Computed values

Compound, Functional, Remark, Rate per path of hopping along the step's foot (25 °C) [s⁻¹], Rate per path of hopping along the step's foot (100 °C) [s⁻¹], Rate per path of hopping along the step's foot (250 °C) [s⁻¹], Rate per path of hopping along the step's foot (400 °C) [s⁻¹]
isolated Ru adatom at the A-type step (square microfacet) of Zn(0001), transition-state theory on r²SCAN+rVV10, "this method missed its lab check on barriers; the adatom is metastable, as it's lower once it enters or rearranges the surface; the adatom is partly embedded, or the surface buckles under it; probably depends on the cell's size; the prefactor is assumed, and may be tenfold off", 1700, 180000, 3.8e+07, 8.1e+08